First-principles data

| compound | symmetry | system | method | remark | result |
|---|---|---|---|---|---|
| NiAl | Pm-3m | (100) surface, 17.2 Å slab, relaxed in the 1×1 cell, cut between atomic planes 1.43 Å apart, with Ni outermost on one side and Al on the other, on the side cut with Al outermost, for the outermost Al atom | DFT (r2SCAN) | r2SCAN probably overstates the clean faces' magnetism | outward displacement from the bulk site -0.06 Å; lateral displacement from the bulk site 0.00 Å; Bader charge 1.27 e; shortest Al-Ni distance 2.412 Å |
| cubic Rh | Fm-3m, #225 | kink site along the close-packed B step edge, with a triangular microfacet, on the (111) face, Rh atom with coordination number 6 (cutoff 3.20 Å) on the unreconstructed (13 15 7) vicinal surface, kink spacing 9.3 Å, terrace width 7.7 Å | DFT (PBEsol) | - | outward displacement from the bulk site (normal to the vicinal surface) -0.15 Å; mean change in its bond lengths from the bulk -2.7 %; centre of its occupied d states (relative to the Fermi level) -2.19 eV |
| hexagonal tungsten carbide (WC) | P-6m2, #187 | (11-20) slab, WC prototype, 16.0 Å slab optimized with 1×1 periodicity, cut across a 1.46 Å interplanar gap, each side ending in W and C, C site 0.06 Å beneath the top surface atom | DFT (r2SCAN) | r2SCAN probably overstates the clean faces' magnetism | outward displacement from the bulk site -0.17 Å; lateral displacement from the bulk site 0.13 Å; Bader charge -1.25 e; shortest C-W distance 2.032 Å; atomic magnetic moment 0.02 μB |
| hexagonal Ru | P6_3/mmc, #194 | close-packed step edges (alternating A/B) on the (0001) face, average over 7-fold coordinated Ru atoms (neighbors within 3.15 Å) and both alternating single-layer steps on the unreconstructed stepped (0 1 -1 12) surface with 14.0 Å wide terraces | DFT (PBEsol) | - | outward displacement from the bulk site (normal to the vicinal surface) -0.14 Å; mean change in its bond lengths from the bulk -2.5 %; centre of its occupied d states (relative to the Fermi level) -2.57 eV |
| hexagonal Co | P6_3/mmc, #194 | open ledge with line direction [1-100] on the (0001)-oriented surface, average over 11-fold coordinated Co atoms (neighbors within 2.92 Å) and both alternating single-layer steps on the unreconstructed stepped (1 1 -2 10) surface with 6.1 Å wide terraces | DFT (PBEsol) | - | outward displacement from the bulk site (normal to the vicinal surface) 0.05 Å; mean change in its bond lengths from the bulk -0.2 %; centre of its occupied d states (relative to the Fermi level) -2.22 eV; atomic magnetic moment 1.63 μB |
| NiSi2 | - | A step (close-packed, with a square microfacet) on the (111) surface, fluorite structure, unreconstructed, terrace ending in a whole Si-Ni-Si layer, one layer high, from the vicinal (223) surface with terraces 15.4 Å wide, lowest-energy edge termination in PBEsol at midway chemical potentials, whose least coordinated atom is Si with 5 neighbours, stoichiometric, for the Si atom with 9 neighbours within 2.80 Å | DFT (PBEsol) | - | outward displacement from the bulk site (normal to the vicinal surface) 0.04 Å; mean change in its bond lengths from the bulk -0.6 % |
| tungsten silicide (WSi2) | - | step edge parallel to [1-10] between (110) terraces, C11b structure, unreconstructed, one layer high, from the vicinal (3 3 -2) surface with terraces 11.7 Å wide, second lowest-energy edge termination in PBEsol at midway chemical potentials, whose least coordinated atom is Si with 5 neighbours, stoichiometric, mean over the W atoms with 8 neighbours within 3.13 Å | DFT (PBEsol) | - | outward displacement from the bulk site (normal to the vicinal surface) -0.14 Å; mean change in its bond lengths from the bulk -1.5 %; centre of its occupied d states (relative to the Fermi level) -2.41 eV |
| cubic W | Im-3m, #229 | step edge parallel to [1-10] between (110) terraces, W atom coordinated by 9 atoms within 3.28 Å, non-reconstructed (5 5 -2) vicinal with single-height steps separating terraces of width 7.9 Å | DFT (PBEsol) | - | outward displacement from the bulk site (normal to the vicinal surface) -0.15 Å; mean change in its bond lengths from the bulk -2.2 %; centre of its occupied d states (relative to the Fermi level) -2.48 eV |
| cubic cerium oxide (CeO2) | Fm-3m, #225 | (111) slab, fluorite-type structure, 15.7 Å slab, relaxed in the 1×1 cell, cut between atomic planes 1.57 Å apart, with O outermost on both sides, for the O atom 1.55 Å below the outermost atom | DFT (r2SCAN) | - | outward displacement from the bulk site -0.03 Å; lateral displacement from the bulk site 0.00 Å; Bader charge -1.18 e; shortest O-Ce distance 2.326 Å |
| cubic Ru-Al compound RuAl | Pm-3m, #221 | step edge parallel to [1-10] between (110) terraces, unreconstructed single-layer step, vicinal (4 4 -1) surface, terrace width 11.9 Å, second most stable edge termination in PBEsol at mid-range chemical potentials, lowest-coordinated atom Ru (CN 7), deficit of 0.5 Al atoms per period relative to bulk and terraces, for the Ru atom with CN 13 (cutoff 3.09 Å) | DFT (PBEsol) | - | outward displacement from the bulk site (normal to the vicinal surface) 0.28 Å; mean change in its bond lengths from the bulk 1.4 %; centre of its occupied d states (relative to the Fermi level) -2.41 eV |
| cubic Cu | Fm-3m, #225 | kink in a step parallel to the [1-10] direction on the (110) facet, Cu atom with coordination number 6 (cutoff 3.03 Å) on the unreconstructed (15 17 -3) vicinal surface, kink spacing 7.6 Å, terrace width 9.5 Å | DFT (PBEsol) | - | outward displacement from the bulk site (normal to the vicinal surface) -0.16 Å; mean change in its bond lengths from the bulk -2.9 %; centre of its occupied d states (relative to the Fermi level) -2.33 eV |
| cubic Au-Al compound AuAl2 | Fm-3m, #225 | (100) slab, fluorite-type structure, 18.0 Å slab, relaxed in the 1×1 cell, cut between atomic planes 1.50 Å apart, with Al outermost on one side and Au on the other, on the side cut with Au outermost, for the outermost Au atom | DFT (r2SCAN) | - | outward displacement from the bulk site -0.20 Å; lateral displacement from the bulk site 0.00 Å; Bader charge -1.84 e; shortest Au-Al distance 2.494 Å |
| Al | Fm-3m | A step (close-packed, with a square microfacet) on the (111) surface, unreconstructed, one layer high, from the vicinal (335) surface with terraces 9.0 Å wide, for the Al atom with 7 neighbours within 3.41 Å | DFT (PBEsol) | - | outward displacement from the bulk site (normal to the vicinal surface) -0.07 Å; mean change in its bond lengths from the bulk -1.0 % |
| orthorhombic nickel silicide (NiSi) | Pnma, #62 | (100) slab, MnP-type structure, axes b < a < c, 15.3 Å slab, relaxed in the 1×1 cell, cut between atomic planes 0.87 Å apart, with Ni outermost on one side and Si on the other, on the side cut with Ni outermost, for the outermost Si atom | DFT (r2SCAN) | r2SCAN probably overstates the clean faces' magnetism | outward displacement from the bulk site 0.79 Å; lateral displacement from the bulk site 1.98 Å; Bader charge 0.46 e; shortest Si-Ni distance 2.22 Å |
| molybdenum silicide (MoSi2) | - | step edge parallel to [3-31] between (110) terraces, C11b structure, unreconstructed, one layer high, from the vicinal (2 1 -3) surface with terraces 3.4 Å wide, for the Mo atom with 9 neighbours within 3.13 Å | DFT (PBEsol) | - | outward displacement from the bulk site (normal to the vicinal surface) -0.05 Å; mean change in its bond lengths from the bulk -0.6 %; centre of its occupied d states (relative to the Fermi level) -2.60 eV |
| cubic titanium nitride (TiN) | Fm-3m, #225 | (100) slab, bulk cleaved between layers separated by 2.12 Å, 16.9 Å slab with Ti and N in each outermost layer, after relaxation in the 1×1 cell, N lying 2.15 Å inward of the outermost atom | DFT (r2SCAN) | - | outward displacement from the bulk site 0.01 Å; lateral displacement from the bulk site 0.00 Å; Bader charge -1.83 e; shortest N-Ti distance 1.986 Å |
| rhombohedral lithium niobium oxide (LiNbO3) | R3c, #161 | (01-12) slab, LiNbO3-type structure, 18.7 Å slab, relaxed in the 1×1 cell, cut between atomic planes 0.98 Å apart, with Li outermost on one side and O on the other, on the side cut with O outermost, for the O atom 0.88 Å below the outermost atom | DFT (r2SCAN) | may depend on the slab's thickness | outward displacement from the bulk site 0.22 Å; lateral displacement from the bulk site 0.23 Å; Bader charge -1.24 e; shortest O-Nb distance 1.913 Å |
| cubic lead telluride (PbTe) | Fm-3m, #225 | (110) slab, 16.2 Å slab, relaxed in the 1×1 cell, cut between atomic planes 2.31 Å apart, with Pb and Te outermost on both sides, on one of the slab's two faces, for the Pb atom 2.07 Å below the outermost atom | DFT (r2SCAN) | - | outward displacement from the bulk site 0.30 Å; lateral displacement from the bulk site 0.07 Å; Bader charge 0.74 e; shortest Pb-Te distance 3.103 Å |
| hexagonal SiC | P6_3mc, #186 | (01-12) slab, 4H polytype, 16.5 Å slab, relaxed in the 1×1 cell, a cut that shares one atomic plane's atoms between the two sides, with C outermost on both sides, on one of the slab's two faces, for the C atom 1.89 Å below the outermost atom | DFT (r2SCAN) | may depend on the slab's thickness | outward displacement from the bulk site 0.05 Å; lateral displacement from the bulk site 0.03 Å; Bader charge -2.71 e; shortest C-Si distance 1.892 Å; atomic magnetic moment 0.09 μB |
| Al-Sc compound Al3Sc | - | open ledge with line direction [11-2] on the (111)-oriented surface, L12 structure, unreconstructed, one layer high, from the vicinal (243) surface with terraces 8.6 Å wide, second lowest-energy edge termination in PBEsol at midway chemical potentials, whose least coordinated atom is Al with 6 neighbours, with 0.33 fewer Sc atoms per period than the crystal and its terraces would have, mean over the Al atoms with 9 neighbours within 3.46 Å | DFT (PBEsol) | - | outward displacement from the bulk site (normal to the vicinal surface) 0.16 Å; mean change in its bond lengths from the bulk 1.0 % |
| cubic titanium carbide (TiC) | Fm-3m, #225 | (311) slab, topmost C atom on the C-terminated side of a relaxed 15.7 Å thick (1×1) slab, other side Ti-terminated, cleaved between planes 0.65 Å apart | DFT (r2SCAN) | may depend on the slab's thickness; r2SCAN probably overstates the clean faces' magnetism | outward displacement from the bulk site -0.37 Å; lateral displacement from the bulk site 1.80 Å; Bader charge -0.74 e; shortest C-C distance 1.356 Å; atomic magnetic moment 0.00 μB |
| cubic Pt | Fm-3m, #225 | kink in the close-packed A ledge with a square microfacet on the (111) surface plane, high-index (15 13 23) surface, non-reconstructed, kink separation 12.5 Å, terraces 9.1 Å across, average of the 10-coordinate Pt sites (bond cutoff 3.32 Å) | DFT (PBEsol) | - | outward displacement from the bulk site (normal to the vicinal surface) 0.18 Å; mean change in its bond lengths from the bulk 0.8 %; centre of its occupied d states (relative to the Fermi level) -2.83 eV |
| cubic zinc sulfide (ZnS) | F-43m, #216 | (110) slab, 19.1 Å thick slab, relaxed (1×1) surface cell, cleaved between planes 1.91 Å apart, both surfaces terminated by Zn and S, Zn atom 0.56 Å below the topmost atom | DFT (r2SCAN) | - | outward displacement from the bulk site -0.44 Å; lateral displacement from the bulk site 0.36 Å; Bader charge 0.90 e; shortest Zn-S distance 2.253 Å |
| CoSi2 | Fm-3m | (311) surface, fluorite-type structure, 16.0 Å slab, relaxed in the 1×1 cell, cut between atomic planes 0.40 Å apart, with Co outermost on one side and Si on the other, on the side cut with Co outermost, for the Co atom 2.01 Å below the outermost atom | DFT (r2SCAN) | may be of another magnetic state; r2SCAN probably overstates the clean faces' magnetism | outward displacement from the bulk site -2.38 Å; lateral displacement from the bulk site 1.14 Å; Bader charge -0.36 e; shortest Co-Si distance 2.363 Å |